pristine Mo(110), inhibitor layer of benzotriazole (bound by benzotriazole → C6H5N3*), 1.54 nm² periodic slab model
functional: rev-vdW-DF2//r²SCAN+rVV10
remark: r2SCAN+rVV10 missed its lab check on layers' densities and losses; sensitive to the site
saturation coverage θ_sat (filled until no sites remain or further molecules gain over 2.2 eV less than the first): 2.0 molecules per nm²

amorphous Si3N4 film surface with NH2 and NH site densities of 4.3 and 4.3 nm⁻², respectively, inhibitor layer of 2,2,6,6-tetramethyl-3,5-heptanedione (enol) (bound by Hthd + NH2* → C11H19O2* + NH3), 1.16 nm² periodic slab model
functional: r²SCAN+rVV10
remark: this method missed its lab check on layers' densities and losses; one patch of a glass that a learned potential made; the slab has a lower form; this layer may not form
saturation coverage θ_sat (filled until no sites remain or further molecules gain over 0.6 eV less than the first): 1.7 molecules per nm²

pristine Cu(111), inhibitor layer of tris(dimethylamino)(methyl)silane (bound by SiMe(NMe2)3 → SiC7H20N3* + ½ H2), 1.48 nm² periodic slab model
functional: rev-vdW-DF2//r²SCAN+rVV10
remark: r2SCAN+rVV10 missed its lab check on layers' densities and losses; the full layer is unfavourable at 200 °C and 100 Pa; this layer may not form
saturation coverage θ_sat (filled until no sites remain or further molecules gain over 0.5 eV less than the first): 2.7 molecules per nm²

methylated a-SiO2 representing SiOCH, with surface densities of 2.8 nm⁻² for Si-CH3 and 1.4 nm⁻² for OH, inhibitor layer of phenol (bound by phenol → C6H5O* + H*, opening a bond of the surface), 1.45 nm² periodic slab model
functional: HSE06-D3(BJ)//r²SCAN+rVV10
remark: r2SCAN+rVV10 missed its lab check on layers' densities and losses; one patch of a glass that a learned potential made; the slab may have a lower form; this layer may not form
saturation coverage θ_sat (filled until no sites remain or further molecules gain over 0.5 eV less than the first): 3.4 molecules per nm²

pristine W(110), inhibitor layer of diethyl sulfide (bound by Et2S → C2H5S* + C2H5*), 1.48 nm² periodic slab model
functional: optB88-vdW//r²SCAN+rVV10
remark: r2SCAN+rVV10 missed its lab check on layers' densities and losses
saturation coverage θ_sat (filled until no sites remain or further molecules gain over 2.0 eV less than the first): 2.7 molecules per nm²

pristine Ru(0001), inhibitor layer of 1-hexene (bound by BuCHCH2 → C6H11* + ½ H2), 1.57 nm² periodic slab model
functional: rev-vdW-DF2//r²SCAN+rVV10
remark: r2SCAN+rVV10 missed its lab check on layers' densities and losses; the full layer's count is a toss-up
saturation coverage θ_sat (filled until no sites remain or further molecules gain over 1.6 eV less than the first): 5.1 molecules per nm²

a-Al2O3 slab with 7.2 surface OH per nm², inhibitor layer of butyltrihydroxysilane (bound by Si(nBu)(OH)3 + OH* → SiC4H11O3* + H2O), 1.11 nm² periodic slab model
functional: rev-vdW-DF2//r²SCAN+rVV10
remark: r2SCAN+rVV10 missed its lab check on layers' densities and losses; one patch of a glass that a learned potential made; sensitive to the site; the slab has a lower form
saturation coverage θ_sat (filled until no sites remain or further molecules gain over 1.2 eV less than the first): 3.6 molecules per nm²

a-HfO2 slab with 6.7 surface OH per nm², inhibitor layer of (diethylamino)trimethylsilane (bound by SiMe3(NEt2) + H* → SiC3H9* + C4H11N), 1.19 nm² periodic slab model
functional: r²SCAN+rVV10
remark: this method missed its lab check on layers' densities and losses; one patch of a glass that a learned potential made
saturation coverage θ_sat (filled until no sites remain or further molecules gain over 0.5 eV less than the first): 2.5 molecules per nm²